Crystal & Symmetry & Method & Result \\
\hline
LaRh6Si4(30-31) surface & P-6m2, no. 187 & r²SCAN & surface energy 2.00 J/m2 \\
ordered In0.25Al0.75N & Cm, no. 8 & G0W0@r2SCAN & electrons' onset of fast impact ionisation by G0W0 10.4 eV; computed band gap by G0W0, as the ionisation rates use it 4.01 eV; holes' onset of fast impact ionisation by G0W0 11.8 eV; lifetime of electrons 15 eV above the conduction bottom by G0W0 1.44 fs \\